DFT results

We ran PET-MAD-S 1.6 (machine-learned potential) on a (10-10)-oriented 2H-AlP surface (16.7 Å film) and found that its surface energy per unit area is 0.9 J m-2.
When the (001) surface of CoF2 (space group P42/mnm) (4.8 Å film) is calculated with PBE+U (remark: doubtful: it includes the strain energy of another functional's geometry), the surface energy per unit area is 1.0 J m-2.
We ran DFT (r2SCAN) on a (10-10)-oriented CoCdO2 surface (space group R-3m, No. 166) (5.3 Å film) (remark: doubtful: it includes the strain energy of another functional's geometry) and found that its surface energy per unit area is 0.9 J m-2.
We ran PET-OMat-S (machine-learned potential) on a (100)-oriented surface of nadorite (PbSbO2Cl) (11.4 Å film) and found that its surface energy per unit area is 0.4 J m-2.
We ran DFT (PBE) on a (100)-oriented SnHfO4 surface (space group Cmmm, No. 65) (13.7 Å film) and found that its surface energy per unit area is 0.9 J m-2.
We ran DFT (PBEsol) on a (11-20)-oriented hexagonal MoP surface (6.4 Å film) and found that its surface energy per unit area is 2.7 J m-2.
When a (11-20)-oriented InCuS2 surface (space group P3m1, No. 156) (7.9 Å film) is calculated with PET-OMat-S (machine-learned potential), the surface energy per unit area is 0.3 J m-2.
We ran WC on the (110) surface of InN (space group F-43m) (8.9 Å film) (remark: doubtful: it includes the strain energy of another functional's geometry) and found that its surface energy per unit area is 1.4 J m-2.
We ran PET-OMat-S (machine-learned potential) on a (10-10)-oriented TaTiC2 surface (space group R-3m, No. 166) (3.6 Å film) and found that its surface energy per unit area is 2.8 J m-2.
When a (100)-oriented AlIn2P3 surface (space group I-4m2, No. 119) (4.1 Å film) is calculated with DFT-LDA (remark: doubtful: it includes the strain energy of another functional's geometry), the surface energy per unit area is 0.7 J m-2.
When a (110)-oriented PdCoFe2 surface (space group P4/mmm, No. 123) (3.8 Å film) is calculated with PET-OMat-S (machine-learned potential), the surface energy per unit area is 2.0 J m-2.
We ran DFT (PBE) on a (010)-oriented ordered Ta0.5Nb0.5P surface (space group Imm2, No. 44) (5.0 Å film) and found that its surface energy per unit area is 2.7 J m-2.
We ran DFT (PBEsol) on a (11-20)-oriented RhLi surface (space group P-6m2, No. 187) (7.9 Å film) and found that its surface energy per unit area is 1.7 J m-2.
We ran PET-MAD-S 1.6 (machine-learned potential) on the (001) surface of PdSe2 (space group Pa-3) (9.4 Å film) and found that its surface energy per unit area is 0.3 J m-2.
When the (11-20) surface of InAlAsSb (space group P3m1) (8.6 Å film) is calculated with DFT (PBEsol), the surface energy per unit area is 0.5 J m-2.
We ran PET-OMat-S (machine-learned potential) on the (0001) surface of alpha-quartz SiO2 (space group P3121) (7.3 Å film) and found that its surface energy per unit area is 2.2 J m-2. In experiments on SiO2 (quartz, P3121), the mean surface energy is 0.78 J/m² (powder).
When a (0001)-oriented In2Pt3 surface (space group P63/mmc, No. 194) (20.6 Å film) is calculated with DFT (PBE) (remark: doubtful: it includes the strain energy of another functional's geometry), the surface energy per unit area is 0.9 J m-2.
When the (100) surface of orthorhombic ZnGeN2 (space group Pna21) (8.2 Å film) is calculated with revPBE+D3(BJ) (remark: doubtful: it includes the strain energy of another functional's geometry), the surface energy per unit area is 2.1 J m-2.
When a (100)-oriented ordered Hf0.5Zr0.5Si surface (space group Pmn21, No. 31) (7.5 Å film) is calculated with DFT (PBEsol), the surface energy per unit area is 2.1 J m-2.
When the (11-20) surface of SnGeSeTe (space group R3m) (8.4 Å film) is calculated with PET-MAD-S 1.6 (machine-learned potential), the surface energy per unit area is 0.3 J m-2.
We ran DFT (PBEsol) on a (100)-oriented CoVSi surface (space group Pnma, No. 62) (8.9 Å film) (remark: doubtful: it includes the strain energy of another functional's geometry) and found that its surface energy per unit area is 3.5 J m-2.
When the (110) surface of ZnO (space group F-43m) (4.9 Å film) is calculated with DFT (PBE), the surface energy per unit area is 0.9 J m-2.
We ran PET-OMat-S (machine-learned potential) on a (010)-oriented NiIrSi2 surface (space group Pmc21, No. 26) (6.0 Å film) and found that its surface energy per unit area is 2.6 J m-2.
When the (100) surface of TiW3 (space group C2/m) (13.4 Å film) is calculated with DFT (r2SCAN), the surface energy per unit area is 3.2 J m-2.